transition-state theory on rev-vdW-DF2//r2SCAN+rVV10 (no better than guessing on published processes) run on pair of bare Mo(110) and, as its reference, amorphous HfO2 with 6.7 OH/nm², initial uptake of tetrakis(dimethylamido)hafnium with no inhibitor, P_prec = 10 Pa (remark: this method missed its lab check on sticking probabilities; first steps on ideal surfaces, not a film's selectivity; one patch of a glass that a learned potential made; this approach missed its lab check on selectivity; uptake on Mo(110) may be too high) finished: log10[uptake rate on Mo(110) / uptake rate on HfO2] at 150 °C = 0.0, log10[uptake rate on Mo(110) / uptake rate on HfO2] at 250 °C = 0.0, log10[uptake rate on Mo(110) / uptake rate on HfO2] at 350 °C = 0.2